TaTiCrO₆ in P4₂nm by r2SCAN+DMFT at 600 K with no U on the anions -> DMFT absorption onset (α = 5 μm⁻¹) in the insulating state 2.7 eV, fraction of incident solar energy absorbed by the 200 nm insulating layer in DMFT 16 %, optical absorption coefficient α at λ = 633 nm (DMFT) 0.2 per μm, 633 nm optical reflectivity within DMFT 18 %, paramagnetic-phase gap from DMFT optics 1.9 eV
SnPt₉Ti₂ in P-3m1 by r2SCAN with the coupling to phonons -> linear specific heat coefficient at the r2SCAN level 8.62 mJ/(mol K²)
Ca3WO6 in R-3, (01-12) surface by r2SCAN+U -> specific surface energy 1.09 J m-2
moly disilicide (MoSi₂) in Pnma by Boltzmann equation in r2SCAN -> wave-like tunneling fraction of the lattice thermal conductivity at 300 K from the Boltzmann transport equation with r2SCAN 0.64 %, mean relative spectral width of the phonon modes at 300 K from Boltzmann transport theory at the r²SCAN level 0.21 %
Bi₃Ba₇O₂ in I4/mmm by Eliashberg theory (on r2SCAN's linear response, with PBEsol's spin-orbit correction) -> γ (r2SCAN, with SOC correction if any) 15.14 mJ/(mol K²), Tc (anisotropic Eliashberg, r2SCAN, any SOC correction included) 0.0 K, electron-phonon coupling constant λ 0.33, superconducting Tc within the isotropic approximation to Eliashberg theory 0.0 K, λep⟨(ħω)²⟩ in r²SCAN, including any correction for spin–orbit coupling 45 meV², α²F-weighted log-average phonon energy from r2SCAN, including any correction for SOC 7.9 meV
Pb₂OF₂ in P4₂/nmc by a calculation of effective masses (r2SCAN on HSE06's structure, without spin-orbit coupling) -> electron density-of-states effective mass 0.58 m_0, density of states effective mass of holes mdh 9.93 m_0, ⟨mh*⟩ 5.90 m_0, minimum energy separation to the next conduction band for states near the CBM 0.60 eV, electron effective mass in the lightest direction 0.54 m_0, effective electron mass mn* in the direction of largest mass 0.72 m_0
Mo₄O₁₁F in Pc by r2SCAN+U -> total magnetic moment per atom 0.00 μB per atom
GaPSe4 in I-4 by r²SCAN -> modulus of rigidity (G) 15 GPa, Young's modulus of elasticity 37 GPa
magnesium bismuthate (Bi₂MgO₆) in P4₂/mnm by r²SCAN -> bulk elastic modulus 142 GPa
Mo4TcSiB2 in Amm2 by r²SCAN -> cell volume per atom 12.3 Å³ per atom
YTe₂(111) in P4/nmm by r2SCAN+rVV10 -> vacuum work function 4.55 eV
ordered MnCoGe₀.₂₅Si₀.₇₅ in Pm by r²SCAN -> largest site-resolved magnetic moment 3.44 μ_B, magnetisation μ0M 1.26 T, magnitude of the spin polarisation of the Fermi-level density of states 41 %, E(lowest non-FM order) − E(FM) 36 meV per magnetic atom